Calculated properties

Crystal & Symmetry & Case & Theory & Remark & Hole effective mass mh* harmonically averaged over directions [m₀] \\
\hline
Y2ScInN4 & R3m & -3% biaxial strain in the (0001) plane & vdW-DF-C09 & - & 0.419 \\
monoclinic Mg3Al2N4 & C2/c, No. 15 & - & PBE & doubtful & 0.741 \\